First-principles data

When Co6HfZr2Si6 (space group C2/m) is calculated with PET-OMat-S (machine-learned potential), the volume is 13.5 Å³ per atom.